First-principles data

Within DFT (LDA), P substituting for Se in MoSeTe in P-6m2 (1 in 8) is found to have a calculated highest occupied to lowest unoccupied eigenvalue gap of 0.000 eV.
Within RPBE, the (11-20) surface of Mg2HgZnTe4 in R3m (4.6 Å film) is found to have a conduction band minimum below the vacuum level of 3.0 eV.
The (11-20) facet of ferroelectric LiTaO3 (10.3-Å-thick slab) was studied in DFT (LDA) (remark: doubtful: it includes the strain energy of another functional's geometry), where its E_surf equals 1.7 J/m^2.
The (010) facet of NaCuO2 in C2/m, #12 (4.2-Å-thick slab) was studied in PET-MAD-S 1.6+D3(BJ) (machine-learned potential), where its E_surf equals 2.4 J/m^2.
Within DFT-PBE, the (111) facet of diamond cubic Sn (H-passivated thin film, t = 11.5 Å) (remark: doubtful) is found to have an electronic density of states near the Fermi level (within about 0.2 eV) of 0.030 states/eV per atom.
Within DFT-PBE, the (100) surface of In3P2As in I-4m2 (4.3 Å film) is found to have an E_surf of 0.4 J/m^2.
A neutral Bi vacancy (5-fold site) in Bi2SO5 in Aem2 (32-atom cell) was studied in r²SCAN+D3(BJ)-ATM, where its net spin magnetisation per cell equals 3 Bohr magnetons and its largest atomic spin magnetic moment equals 0.180 Bohr magnetons.
Ba2SnAs2 in Cmc21 was studied in PET-MAD-S 1.6 (machine-learned potential), where its Hill shear modulus equals 18.48 GPa, its modulus of elasticity (Hill average) equals 47.13 GPa, its maximum phonon frequency at Γ (simulation cell) equals 188.0 cm^-1, its Poisson's ratio (Voigt–Reuss–Hill average) equals 0.275, its isotropic aggregate V_P equals 3.316 km s⁻¹ and its transverse elastic wave velocity in the polycrystal equals 1.847 km s⁻¹.
The (101) facet of BaMn2Sb2 in I4/mmm, #139 (4.2-Å-thick slab) was studied in DFT-r2SCAN (remark: not the ground state), where its electronic density of states near the Fermi level (within about 0.2 eV) equals 0.439 states/eV per atom, its spin polarization around the Fermi energy equals 15.15 % and its largest atomic spin magnetic moment equals 3.774 Bohr magnetons.
InTeI in P2_1/c, #14 was studied in HSE06@PBE, where its calculated energy band gap equals 2.4 eV.
A bismuth substitutional on selenium (next to 1 Pt and 2 Sn) in SnPtSe4 in P2/m, #10 (site fraction 1/16) was studied in r²SCAN+rVV10, where its electronic density of states near the Fermi level (within about 0.4 eV) equals 0.226 states/eV per atom.
PtCoSi4 in R-3m was studied in rev-vdW-DF2, where its electronic density of states near the Fermi level (within about 0.2 eV) equals 0.186 states/eV per atom.